DFT (r2SCAN) gives Y₆BSe₃S₂ (101̄) (space group C2/m) (terminated by Y over Y₄BSe₃S₂) an E_surf of 0.8 J/m². r2SCAN with HSE06 band edges gives Be-site Ni (Ni_Be) in ordered BeTe₀.₅Se₀.₅ (space group I4̄2d) a photoluminescence linewidth at 300 K for recombination of a valence-band hole with the defect in charge state -1 of 0.25 eV.